crystal  symmetry  system  functional  remark  result
non-crystalline InGaZnO4  -  Zn atom (neighbours O at 1.90, 1.96 and 1.99 Å; H at 1.63 Å; nearest metal Ga at 2.95 Å; 1.63 Å from the defect) at an O vacancy holding one H (charge +1; as H on metal; the missing O was bonded to 3 In and 1 Zn; nearest metals Zn at 1.8 Å, In at 2.2 Å, In at 2.3 Å, In at 2.5 Å and Zn at 3.0 Å)  r²SCAN  not checked against measurements; a learned potential made the glass; without the cell's charged background, about 0.2 eV higher per unit of positive charge; with the core hole its sign may differ  initial-state Zn 1s binding-energy shift (relative to its element's mean in the defect-free film) 0.98 eV; initial-state Zn 1s binding-energy shift (relative to the same atom without the defect) 0.75 eV
NiAl (CsCl prototype), Σ5 (310)[001] symmetric tilt GB, Ni on Al site  -  one antisite atom per 0.78 nm²  PBEsol  not checked against measurements  Rice-Wang change in the work of separation per antisite atom (negative if embrittling) (antisite atom at its most stable site on either fracture surface) 0.51 eV
(101)-oriented alpha-cristobalite SiO2 with 4.9 Q3 Si-OH surface sites per nm²  -  band of the O-H stretch of weakly hydrogen-bonded OH bonded to Si (one mode per cell) at the reacting site before the step O-H* + Si(nPr)Cl3 → O-Si(nPr)Cl2* + HCl, 1.6 nm² per periodic cell  r2SCAN+rVV10  -  mean length of the stretching bonds 0.968 Å; Cartesian force constant between the bond's two atoms (along the bond) 47.1 eV/Å²; hydrogen-bond length from H to O 2.30 Å
Ru(EtCp)2 adsorbed on Si0.5Ge0.5(100)-(2×1), with one Cl on each dimer atom  -  molecular adsorption, coverage 0.82 nm⁻²  HSE06-D3//r2SCAN+rVV10  not checked against measurements; the gap nearly closes, so it's sensitive to the cell and method; one random arrangement of the alloy  adsorption energy (negative if bound) -0.72 eV
a-In–Ga–Zn–O with cation ratio In:Ga:Zn = 3:1:2  -  O atom (bonded to 2 In and 2 Zn at 1.95 to 2.30 Å), quenched structure 3, no defects  HSE06 on r2SCAN geometries  such values missed their lab check; a learned potential made the glass; the sign means little, as η is near 1  quadrupole coupling C_Q of ¹⁷O 2.66 MHz
glassy MgAl2O4  -  reaction Al-O + H2O → Al-OH + H-O of one molecule with one Al-O bond, one bond selected for low E_TS, r = 1.83 Å, CN(attacked Al) = 4 O, CN(leaving O) = 3 Al, θ(Al–O–Al) = 112° and 131° relative to the bond  PBE0-D3(BJ) on r2SCAN+rVV10 geometries  the same calculation in r2SCAN+rVV10 missed its lab check on reaction energies; a learned potential made the glass; other bonds change too; the search is unsure in glasses with a metal; includes a lasting rearrangement of the glass  reaction energy (from the free gas and the empty glass, negative if favourable) -0.53 eV
amorphous gallium-zinc oxide (5:1 Ga:Zn)  -  14 O atoms (those within 4 Å of the defect) at an O vacancy holding one H (charge -1; as H on metal; the missing O was bonded to 3 Ga; nearest metals Ga at 1.6 Å, Ga at 1.8 Å, Ga at 2.1 Å, Ga at 3.4 Å and Ga at 3.4 Å)  r²SCAN  not checked against measurements; a learned potential made the glass; metals trap two of the electrons, and in HSE06 such forms are almost never as stable as charge +1; without the cell's charged background, about 0.2 eV higher per unit of positive charge  mean initial-state O 1s binding-energy shift (relative to the same atoms without the defect) -0.16 eV
cyclo[C(CHC)CCCHCHCH] adsorbed on Ru(10-11)  -  -  rev-vdW-DF2  this method missed its lab check  formation energy (against CH4(g) and H2(g)) 6.95 eV
Si(100)-(2×1), with one OH and one H on each dimer, and every OH on the same side of the row  -  O atom (in C2H4O; bonded to C, and to Si of the surface) of reacted MeCHO (inserted into a surface Si-Si bond), coverage 0.85 per nm²  r2SCAN ΔSCF on r2SCAN+rVV10 geometries  other products may be lower  core-level O 1s binding energy (from the vacuum level of the adsorbate-free surface, calibrated to one measured line) 536.11 eV
clean CoSi2(111) whose top three atomic planes are Si, Co and Si, in that order  -  reaction Hf(NMe2)4 → Hf(NMe2)3* + NMe2* (Hf(NMe2)4 = tetrakis(dimethylamido)hafnium), in-plane cell area 1.10 nm²  optB88-vdW//r2SCAN+rVV10  not checked against measurements  reaction energy (from the separated reactants to the adsorbed products) -2.79 eV
t-phase ZrO2 (space group P42/nmc) with 12.5 cation% Lu and 12.5 cation% Ta  -  cell and ions relaxed to zero stress, single Zr24Lu4Ta4O64 SQS cell  r²SCAN  not checked against measurements  shortest edge of the pseudocubic cell 5.102 Å; middle edge of the pseudocubic cell 5.117 Å; longest edge of the pseudocubic cell 5.215 Å
TiN  Fm-3m  substitutional Ga on the Ti site at the coherent (111) twin boundary with the mirror plane on the cation layer  r²SCAN  -  Bader charge of Ga (on the site nearest the fault plane) 1.59 e; distance from Ga to its nearest atom (on the site nearest the fault plane) 2.157 Å; Bader charge of Ga (far from the fault) 1.76 e; distance from Ga to its nearest atom (far from the fault) 2.083 Å; relaxation volume (far from the fault) 0.4 Å³
MgO  Fm-3m  boron dopant on a magnesium site, q = +1, B relaxed off-site, no electron–phonon scattering, defect density 1e20 cm⁻³  r2SCAN + T-matrix and Boltzmann transport  this method missed its lab check on dopants that give free carriers; the defect's scattering is probably a little low  mean phonon-defect scattering rate from the force-constant change alone (2 THz) 1.1 ns⁻¹; mean phonon-defect scattering rate from the force-constant change alone (3 THz) 5.5 ns⁻¹; mean phonon-defect scattering rate from the force-constant change alone (4 THz) 19 ns⁻¹; mean phonon-defect scattering rate from the force-constant change alone (6 THz) 190 ns⁻¹; mean phonon-defect scattering rate from the force-constant change alone (8 THz) 150 ns⁻¹; mean phonon-defect scattering rate from the force-constant change alone (12 THz) 210 ns⁻¹
oxidative addition reaction Rh(Me-amd)(CO)2(g) + HCl(g) → RhH(Me-amd)Cl(CO)2(g)  -  Me-amd: N,N'-dimethylacetamidinate  r2SCAN-D4//ωB97X-D3(BJ)  the same calculation in ωB97M-V missed its lab check on transition metals' reaction enthalpies; a species has a lower, rearranged form; the path may end in a higher isomer of the product  reaction enthalpy at 298 K -32.0 kJ/mol
diffusion of the interstitial H in bulk Al3Sc  -  -  PBEsol  the same calculation in r2SCAN missed its lab check  migration barrier 0.20 eV
tetragonal BaTiO3  P4mm  Na on Ba's site  HSE06  the perfect host is probably unstable at 0 K  distance from the Na atom to its nearest neighbour, O (charge +1) 2.29 Å; displacement of the Na atom from the lattice site (charge +1) 0.26 Å; distance from the Na atom to its nearest neighbour, O (charge -1) 2.51 Å; displacement of the Na atom from the lattice site (charge -1) 0.34 Å